Calculated properties

Formula & Case & Theory & Remark & Result \\
\hline
IrCl(CO)3* → Ir(CO)3* + Cl* on Ir(111) already carrying 5.8 × 10¹⁴ CO/cm² & simulation cell of 1.03 nm² in the surface plane & harmonic transition-state theory on optB88-vdW//rev-vdW-DF2 & the same calculation in rev-vdW-DF2 missed its lab check on clean surfaces' barriers; the layer rearranges into a higher form than its reference, and a lower one may exist; may be too fast, as any rise to the separated fragments isn't counted & log10 of the forward rate constant in s⁻¹ (200 °C) 10.8; log10 of the forward rate constant in s⁻¹ (300 °C) 11.2; log10 of the forward rate constant in s⁻¹ (400 °C) 11.4; log10 of the reaction probability per collision from the gas (300 °C, if the layer doesn't block it) 0.0 \\
RuH2(PF3)2* dissociation into RuH2(PF3)* and PF3* on the Al/Ru-terminated RuAl(110) surface & - & harmonic transition-state theory on optB88-vdW//rev-vdW-DF2 & the same calculation in rev-vdW-DF2 missed its lab check on barriers; a bond is so stretched that an adsorbate may be little more than its pieces; a ligand is bound by another atom than usual & log10 of the forward rate constant in s⁻¹ (200 °C) 12.3; log10 of the forward rate constant in s⁻¹ (300 °C) 12.4; log10 of the forward rate constant in s⁻¹ (400 °C) 12.4 \\
dissociation of adsorbed (CH3)2NNH2 to adsorbed N(CH3)2 and NH2 on the Mo(110) surface with (CH3)3CN preadsorbed at a coverage of 2.9 nm⁻² & simulation cell of 1.75 nm² in the surface plane & harmonic transition-state theory on r²SCAN+rVV10//rev-vdW-DF2 & the same calculation in rev-vdW-DF2 missed its lab check on clean surfaces' barriers; may be too fast, as any rise to the separated fragments isn't counted & log10 of the forward rate constant in s⁻¹ (200 °C) 8.5; log10 of the forward rate constant in s⁻¹ (300 °C) 9.2; log10 of the forward rate constant in s⁻¹ (400 °C) 9.7 \\
reaction Al(CH3CH(CH2)CH3)(iPr-amd)* → Al(iPr-amd)* + CH3CH(CH2)CH3* on Al-terminated NiAl(100) & iPr-amd: N,N'-diisopropylacetamidinate & harmonic transition-state theory on optB88-vdW//rev-vdW-DF2 & the same calculation in rev-vdW-DF2 missed its lab check on barriers & log10 of the forward rate constant in s⁻¹ (200 °C) -2.4; log10 of the forward rate constant in s⁻¹ (300 °C) 0.3; log10 of the forward rate constant in s⁻¹ (400 °C) 2.2; log10 of the backward rate constant in s⁻¹ (300 °C, per site at unit coverages) -0.7 \\
the reaction SiH3CH3* → CH3* + SiH3* on Si-terminated NiSi2(111) precovered with 5.2 CH3 per nm² & 1.15 nm² cell & harmonic transition-state theory on r²SCAN+rVV10//rev-vdW-DF2 & the same calculation in rev-vdW-DF2 missed its lab check on clean surfaces' barriers & log10 of the forward rate constant in s⁻¹ (200 °C) -8.0; log10 of the forward rate constant in s⁻¹ (300 °C) -4.7; log10 of the forward rate constant in s⁻¹ (400 °C) -2.3; log10 of the backward rate constant in s⁻¹ (300 °C, per site at unit coverages) -8.3; log10 of the reaction probability per collision from the gas (300 °C, if the layer doesn't block it) -17.3 \\
the reaction Al(CH3)Cl2* → AlCl2* + CH3* on Al-terminated Ni2Al3(10-11) & - & harmonic transition-state theory on RPBE//rev-vdW-DF2 & - & log10 of the forward rate constant in s⁻¹ (200 °C) 5.4; log10 of the forward rate constant in s⁻¹ (300 °C) 6.6; log10 of the forward rate constant in s⁻¹ (400 °C) 7.4; log10 of the backward rate constant in s⁻¹ (300 °C, per site at unit coverages) 7.9; log10 of the reaction probability per collision from the gas (300 °C) 0.0 \\
reaction Ni(Me-amd)2* + H* → Ni(Me-amd)* + HMe-amd* on Ni(111) & HMe-amd: N,N'-dimethylacetamidine, Me-amd: N,N'-dimethylacetamidinate & harmonic transition-state theory on r²SCAN+rVV10//rev-vdW-DF2 & the same calculation in rev-vdW-DF2 missed its lab check on barriers; its magnetic state may differ from rev-vdW-DF2's; the saddle is only one stage's, and another may be higher; DFT didn't follow the whole path & log10 of the forward rate constant in s⁻¹ (200 °C, per site at unit coverages) -1.0; log10 of the forward rate constant in s⁻¹ (300 °C, per site at unit coverages) 2.0; log10 of the forward rate constant in s⁻¹ (400 °C, per site at unit coverages) 4.0; log10 of the backward rate constant in s⁻¹ (300 °C, per site at unit coverages) 5.6 \\
surface reaction Ta(CH3O)4(a) → Ta(CH3O)3(a) + CH3O(a) on Al-terminated Al3Ta(110) with O preadsorbed at 10.8 atoms nm⁻² & simulation cell of 1.4 nm² in the surface plane & harmonic transition-state theory on r²SCAN+rVV10//rev-vdW-DF2 & the same calculation in rev-vdW-DF2 missed its lab check on clean surfaces' barriers; the surface itself rearranges; the layer rearranges into a lower form than its reference; the layer has a lower arrangement that the search missed; the barrier may be too high, as the path starts above the reactants' lowest state; the saddle has no imaginary mode on a rigid slab; counts from the reactant's rearranged layer; the barrier may be too low, as DFT didn't follow the whole path & log10 of the forward rate constant in s⁻¹ (200 °C) -3.5; log10 of the forward rate constant in s⁻¹ (300 °C) -0.5; log10 of the forward rate constant in s⁻¹ (400 °C) 1.6 \\
reaction Ru(cymene)(chd)* → Ru(cymene)* + chd* on Ru(10-15) & chd: 1,3-cyclohexadiene, cymene: p-cymene & harmonic transition-state theory on RPBE//rev-vdW-DF2 & an adsorbate's ring lies on the surface, and has nearly left its metal & log10 of the forward rate constant in s⁻¹ (200 °C) 10.9; log10 of the forward rate constant in s⁻¹ (300 °C) 11.4; log10 of the forward rate constant in s⁻¹ (400 °C) 11.7; log10 of the backward rate constant in s⁻¹ (300 °C, per site at unit coverages) 2.7 \\
elementary step CH3CH2CH* + * → CH3CH2C* + H* on Mo5Si3(110) with Si termination & - & harmonic transition-state theory on r²SCAN+rVV10//rev-vdW-DF2 & the same calculation in rev-vdW-DF2 missed its lab check on barriers & log10 of the forward rate constant in s⁻¹ (200 °C) 8.4; log10 of the forward rate constant in s⁻¹ (300 °C) 9.2; log10 of the forward rate constant in s⁻¹ (400 °C) 9.8; log10 of the backward rate constant in s⁻¹ (300 °C, per site at unit coverages) 4.9 \\
reaction Ni(dmap)* → Ni* + dmap* on Ni/Si-terminated NiSi(010) (axes b < a < c) & dmap: 1-dimethylamino-2-propoxide & harmonic transition-state theory on optB88-vdW//rev-vdW-DF2 & the same calculation in rev-vdW-DF2 missed its lab check on barriers & log10 of the forward rate constant in s⁻¹ (200 °C) 6.0; log10 of the forward rate constant in s⁻¹ (300 °C) 7.2; log10 of the forward rate constant in s⁻¹ (400 °C) 8.0; log10 of the backward rate constant in s⁻¹ (300 °C, per site at unit coverages) 9.7 \\
the reaction AlH(CH3)2* → Al(CH3)2* + H* on Al-terminated θ-CuAl2(001) precovered with 6.8 I per nm² & 1.46 nm² cell & harmonic transition-state theory on RPBE//rev-vdW-DF2 & the surface itself rearranges; an adsorbed state may be short-lived; the layer rearranges into a higher form than its reference, and a lower one may exist & log10 of the forward rate constant in s⁻¹ (200 °C) 6.8; log10 of the forward rate constant in s⁻¹ (300 °C) 7.9; log10 of the forward rate constant in s⁻¹ (400 °C) 8.7 \\
loss of one F atom from adsorbed SiF(CH3)2 to the Pt(111) surface, leaving Si(CH3)2* and F* & - & harmonic transition-state theory on rev-vdW-DF2 & this method missed its lab check on barriers & log10 of the forward rate constant in s⁻¹ (200 °C) -3.2; log10 of the forward rate constant in s⁻¹ (300 °C) -0.3; log10 of the forward rate constant in s⁻¹ (400 °C) 1.6; log10 of the backward rate constant in s⁻¹ (300 °C, per site at unit coverages) 11.7 \\
reaction MoCp2* → Mo(Cp)* + (Cp)* on Si-terminated hexagonal MoSi2(10-11) & - & harmonic transition-state theory on RPBE//rev-vdW-DF2 & the surface itself rearranges & log10 of the forward rate constant in s⁻¹ (200 °C) 6.5; log10 of the forward rate constant in s⁻¹ (300 °C) 7.8; log10 of the forward rate constant in s⁻¹ (400 °C) 8.8 \\
the reaction CHC* → C2* + H* on Al-terminated D023-ZrAl3(110) & - & harmonic transition-state theory on r²SCAN+rVV10//rev-vdW-DF2 & the same calculation in rev-vdW-DF2 missed its lab check on barriers & log10 of the forward rate constant in s⁻¹ (200 °C) 4.1; log10 of the forward rate constant in s⁻¹ (300 °C) 5.8; log10 of the forward rate constant in s⁻¹ (400 °C) 6.9; log10 of the backward rate constant in s⁻¹ (300 °C, per site at unit coverages) 7.7 \\
the reaction Rh(cyclo[CCHCHCHCH])(C2H4)2* → Rh(C2H4)2* + cyclo[CCHCHCHCH]* on Rh(111) & - & harmonic transition-state theory on r²SCAN+rVV10//rev-vdW-DF2 & the same calculation in rev-vdW-DF2 missed its lab check on barriers; an adsorbate's ring lies on the surface, and has nearly left its metal; the saddle has no imaginary mode on a rigid slab; the slab's lower magnetic state isn't used & log10 of the forward rate constant in s⁻¹ (200 °C) 6.2; log10 of the forward rate constant in s⁻¹ (300 °C) 7.4; log10 of the forward rate constant in s⁻¹ (400 °C) 8.2 \\
BH3* + Br* -> BH2* + HBr* on W (110) & - & harmonic transition-state theory on r²SCAN+rVV10//rev-vdW-DF2 & the same calculation in rev-vdW-DF2 missed its lab check on barriers; a lower path, on which other bonds change too, may exist & log10 of the forward rate constant in s⁻¹ (200 °C, per site at unit coverages) -16.9; log10 of the forward rate constant in s⁻¹ (300 °C, per site at unit coverages) -11.5; log10 of the forward rate constant in s⁻¹ (400 °C, per site at unit coverages) -7.6; log10 of the backward rate constant in s⁻¹ (300 °C, per site at unit coverages) 7.2 \\
surface reaction Nb(CH3)3Cl2* → Nb(CH3)3Cl* + Cl* on silicon-terminated NbSi2(10-12) precovered with 6.5 CH3/nm² & simulation cell of 1.53 nm² in the surface plane & harmonic transition-state theory on r²SCAN+rVV10//rev-vdW-DF2 & the same calculation in rev-vdW-DF2 missed its lab check on clean surfaces' barriers; the surface itself rearranges; the barrier may be far too high, as the path may not begin at the reactant's lowest pose; the layer rearranges into a higher form than its reference, and a lower one may exist; may include a further rebuilding of the surface; no saddle was found on the path; may be too fast, as any rise to the separated fragments isn't counted & log10 of the forward rate constant in s⁻¹ (200 °C) -11.6; log10 of the forward rate constant in s⁻¹ (300 °C) -8.0; log10 of the forward rate constant in s⁻¹ (400 °C) -5.4 \\
the reaction Pt(PF3)2* → Pt(PF3)* + PF3* on Si-terminated PtSi(011) (axes b < a < c) precovered with 10.1 Si per nm² & 1.58 nm² cell & harmonic transition-state theory on RPBE//rev-vdW-DF2 & - & log10 of the forward rate constant in s⁻¹ (200 °C) 8.8; log10 of the forward rate constant in s⁻¹ (300 °C) 9.6; log10 of the forward rate constant in s⁻¹ (400 °C) 10.2; log10 of the backward rate constant in s⁻¹ (300 °C, per site at unit coverages) 11.0 \\
Ta(CH3)2Cl2* decomposition to Ta(CH3)Cl2* and CH3* over the N-terminated (10-11) facet of epsilon-TaN & - & harmonic transition-state theory on optB88-vdW//rev-vdW-DF2 & the same calculation in rev-vdW-DF2 missed its lab check on barriers; an earlier saddle may be higher & log10 of the forward rate constant in s⁻¹ (200 °C) 11.7; log10 of the forward rate constant in s⁻¹ (300 °C) 12.1; log10 of the forward rate constant in s⁻¹ (400 °C) 12.4; log10 of the backward rate constant in s⁻¹ (300 °C, per site at unit coverages) 4.0 \\
reaction Co(EtCp)* → Co* + (EtCp)* on Co/Si-terminated CoSi2(110) & - & harmonic transition-state theory on rev-vdW-DF2 & this method missed its lab check on barriers & log10 of the forward rate constant in s⁻¹ (200 °C) 9.8; log10 of the forward rate constant in s⁻¹ (300 °C) 10.4; log10 of the forward rate constant in s⁻¹ (400 °C) 10.8; log10 of the backward rate constant in s⁻¹ (300 °C, per site at unit coverages) 7.2 \\
reaction (Cp)* → cyclo[CCHCHCHCH]* + H* on Ni-terminated δ-Ni2Si(100) (axes b < a < c) precovered with 15.3 Si per nm² & simulation cell of 1.05 nm² in the surface plane & harmonic transition-state theory on rev-vdW-DF2 & this method missed its lab check on clean surfaces' barriers; the surface itself rearranges; the barrier may be too high, as the path starts above the reactants' lowest state & log10 of the forward rate constant in s⁻¹ (200 °C) 0.0; log10 of the forward rate constant in s⁻¹ (300 °C) 2.5; log10 of the forward rate constant in s⁻¹ (400 °C) 4.3 \\
elementary step Ti(CH3)Cl3* + * → Ti(CH2)Cl3* + H* on Al3Ti(110) with Al termination & - & harmonic transition-state theory on r²SCAN+rVV10//rev-vdW-DF2 & the same calculation in rev-vdW-DF2 missed its lab check on barriers & log10 of the forward rate constant in s⁻¹ (200 °C) 0.4; log10 of the forward rate constant in s⁻¹ (300 °C) 2.6; log10 of the forward rate constant in s⁻¹ (400 °C) 4.2; log10 of the backward rate constant in s⁻¹ (300 °C, per site at unit coverages) 5.7; log10 of the reaction probability per collision from the gas (300 °C) 0.0 \\
reaction TiCp(NH)Cl3* + H* → TiCp(NH)Cl2* + HCl* on N/Ti-terminated TiN(100) & - & harmonic transition-state theory on optB88-vdW//rev-vdW-DF2 & the same calculation in rev-vdW-DF2 missed its lab check on barriers; a reactant or product has no intact minimum & log10 of the forward rate constant in s⁻¹ (200 °C, per site at unit coverages) -6.6; log10 of the forward rate constant in s⁻¹ (300 °C, per site at unit coverages) -3.2; log10 of the forward rate constant in s⁻¹ (400 °C, per site at unit coverages) -0.7 \\